Within DFT-r2SCAN, interstitial O at the core of the 30° Shockley partial dislocation with Sb core atoms in gallium antimonide [F-43m] (Burgers vector 1/6⟨112⟩, line along ⟨110⟩, glide plane (111), core structure: glide set, with its core atoms paired along the line, one defect per 17.3 Å of line) is found to have a distance from O to its nearest atom (in the bulk, charge 0) of 1.81 Å, a Löwdin charge of O (in the bulk, charge 0) of -0.79 e and a relaxation volume (in the bulk, charge 0) of 14.4 Å³.